First-principles data

Task: estimate the optB88-vdW result for a neutral N interstitial defect in zirconium(III) iodide in P$\bar{3}$1m (24-atom simulation cell).
Answer: computed gap between filled and empty levels 0.121 eV

Q: What does r²SCAN+rVV10 give for a neutral Sn vacancy in ZrRuFeSn in F-43m (32-atom cell) (remark: doubtful: the moment doesn't fit the electron count, so bands are partly filled on this k-mesh)?
A: The computed gap between filled and empty levels is 0.000 eV.

Task: estimate the HSE06 hybrid DFT result for KAgRuF$_{6}$ in P312.
Answer: computed gap between filled and empty levels 2.364 eV and largest spin moment on one atom 1.401 μB

Task: estimate the HISS+SOC result for a neutral S-site vacancy (site 1 of 5) in a sheet of Ta$_{2}$Mo$_{3}$S$_{10}$ (30-atom simulation cell).
Answer: computed gap between filled and empty levels 0.019 eV

Task: estimate the DFT (PBEsol) result for Si-site Al (next to 2 Ge and 2 Si) in Sn$_{2}$Ge$_{7}$Si$_{3}$ in Cm (x_Al = 16.7%).
Answer: computed gap between filled and empty levels 0.000 eV

Task: estimate the HSE06 hybrid DFT result for Sc substituting for Ca (9-fold site) in Ca3Mg2Cu2As4 in P-3m1 (1 in 9).
Answer: computed gap between filled and empty levels 0.000 eV

Task: estimate the DFT (PBEsol) result for I-site Te (next to 1 Bi, 4 I, 4 O and 4 Y) in a sheet of YBiO$_{2}$I$_{2}$ (1 out of 8).
Answer: computed gap between filled and empty levels 0.000 eV

Q: What does HSE06 hybrid DFT give for Al-site Mo in rhombohedral lanthanum aluminum oxide in R$\bar{3}$c (1 out of 8)?
A: The computed gap between filled and empty levels is 3.088 eV, the net spin moment of the cell is 3 μB and the largest spin moment on one atom is 2.351 μB.

Q: What does HSE06 hybrid DFT give for a neutral Al-site vacancy in copper aluminium diselenide in P4$_{2}$/m (32-atom simulation cell)?
A: The computed gap between filled and empty levels is 0.000 eV.

Task: estimate the DSH result for S-site As in LaSAt in R$\bar{3}$m (1 out of 8).
Answer: computed gap between filled and empty levels 1.655 eV, net spin moment of the cell 1 μB and largest spin moment on one atom 0.506 μB

Task: estimate the RS-DDH result for W substituting for Ta in GaTaO4 in I41md (1 in 8).
Answer: computed gap between filled and empty levels 2.310 eV and net spin moment of the cell 1 μB

Task: estimate the HSE12 result for C substituting for Se (site 1 of 2) in epsilon-InSe in P-6m2 (1 in 16).
Answer: computed gap between filled and empty levels 0.813 eV